Computed values

Calculations on a (001)-oriented surface of C49 TiSi2 (5.3 Å film) with PBEsol yield an electronic density of states near the Fermi level (within about 0.2 eV) of 0.452 states/eV per atom.

Calculations on orthorhombic Au3K2 [Immm, #71] with PBE yield an electronic density of states near the Fermi level (within about 0.2 eV) of 0.210 states/eV per atom.

Calculations on rhombohedral Ti2Te2P [R-3m, #166] with LDA yield an electronic density of states near the Fermi level (within about 0.2 eV) of 0.454 states/eV per atom.

With r²SCAN, we obtain for a film with its surfaces parallel to the (100) planes of MgBaGe (about 12 Å thick) (remark: doubtful) an electronic density of states near the Fermi level (within about 0.2 eV) of 0.183 states/eV per atom.

With LDA, we obtain for a film with its surfaces parallel to the (11-20) planes of ZrBeB (about 8 Å thick (on the ordered crystal's own axes), with Ga for the outermost Be) an electronic density of states near the Fermi level (within about 0.2 eV) of 0.503 states/eV per atom.

With AM05, we obtain for a film with its surfaces parallel to the (010) planes of Ni2V (about 7 Å thick, with Mo for the outermost V) an electronic density of states near the Fermi level (within about 0.2 eV) of 1.263 states/eV per atom.

With r²SCAN, we obtain for a (100)-oriented surface of tetragonal MoWC [I-4m2, #119] (8.6 Å film) an electronic density of states near the Fermi level (within about 0.2 eV) of 0.545 states/eV per atom.

Calculations on the (001) surface of rock-salt HfN [Fm-3m] (18.2 Å film) with PBEsol yield an electronic density of states near the Fermi level (within about 0.2 eV) of 0.304 states/eV per atom.

With PBEsol, we obtain for the (11-20) surface of millerite (NiS) [R3m] (18.8 Å film) an electronic density of states near the Fermi level (within about 0.2 eV) of 0.451 states/eV per atom.

Calculations on a (110)-oriented surface of cubic InBTeF4 [F-43m, #216] (13.6 Å film) with PBE (remark: doubtful: the cells may differ in a second way, such as a distortion that only some of them made, so their differences needn't come from the stated change) yield an electronic density of states near the Fermi level (within about 0.2 eV) of 0.158 states/eV per atom.

With r²SCAN, we obtain for MnFeNi [Pmmm] an electronic density of states near the Fermi level (within about 0.2 eV) of 0.993 states/eV per atom, a spin polarization near the Fermi level of -3.51 % and a maximum site-projected spin moment of 2.899 μ_B.

With LDA, we obtain for a freestanding sheet of monoclinic As4P3I3 [Cm, #8] (2 layers) an electronic density of states near the Fermi level (within about 0.2 eV) of 0.350 states/eV per atom.

Calculations on a (111)-oriented surface of Ag (12.0 Å film) with PBE yield an electronic density of states near the Fermi level (within about 0.2 eV) of 0.291 states/eV per atom.

With r²SCAN+D3(BJ), we obtain for a (110)-oriented surface of tetragonal GaLi2PTe [P4/mmm, #123] (10.1 Å film) (remark: doubtful) an electronic density of states near the Fermi level (within about 0.2 eV) of 0.251 states/eV per atom.

With BLYP, we obtain for a (001)-oriented surface of rock-salt ScP [Fm-3m, #225] (10.6 Å film) an electronic density of states near the Fermi level (within about 0.2 eV) of 0.112 states/eV per atom.

Calculations on a (0001)-oriented surface of rhombohedral Co2Fe3 [R-3m, #166] (8.2 Å film) with PBE yield an electronic density of states near the Fermi level (within about 0.2 eV) of 0.850 states/eV per atom, a spin polarization near the Fermi level of -68.10 % and a maximum site-projected spin moment of 2.626 μ_B.